Computed values

tetragonal MgCuAs (I-4c2, tetragonal) was studied in r2SCAN, where its computed energy gap equals 0.43 eV.